First-principles data

We ran r2SCAN ΔSCF on r2SCAN+rVV10 geometries on a Cu atom (in C5HCuF6O2; bonded to 2 O, and to O of the surface) of the adsorbed product of the step O-H* + Cu(hfac)2 → O-Cu(hfac)* + Hhfac on α-cristobalite SiO2(101) with 4.9 single silanols per nm² (coverage 0.61 per nm²) (remark: not checked against measurements; the product may have lower forms; about the mean of a spin-split line; functionals disagree widely; less sure for a transition metal in a compound) and found that its initial-state part of the Cu 2p3/2 shift (relative to Cu bonded to 2 O and 2 C in gaseous Cu(hfac)(vtms)) is 2.00 eV.